Computed values

PdZn₂PtLa₄ (Pmm2), at the lattice parameters of La₄PtNi₂Pd / hybrid DFT (HSE06) / theoretical VBM–CBM gap 0.00 eV
TlTe₂ (C2/m) / DFT (LDA) / theoretical VBM–CBM gap 0.00 eV
Hg₄Se₃S (P-1) / HSE06+D3(BJ) / theoretical VBM–CBM gap 1.92 eV
RuRb₃H₆ (Fm-3m), at 3 gigapascals / HSEsol / theoretical VBM–CBM gap 1.55 eV